Simulation summary

[r2SCAN] m-hafnia, Be_{Hf}, charge -2, Be relaxed off the site, like an interstitial beside a vacancy: on-site force constant of Be along the softest direction = 8.4 eV/Å², on-site IFC of Be (intermediate axis) = 16.5 eV/Å², largest eigenvalue of the on-site force-constant matrix of Be = 26.1 eV/Å²
[HSE06] wurtzite beryllium oxide [P63mc, hexagonal]: on-site force constant of Be along the softest direction = 16.7 eV/Å², on-site IFC of Be (intermediate axis) = 17.8 eV/Å², largest eigenvalue of the on-site force-constant matrix of Be = 17.8 eV/Å²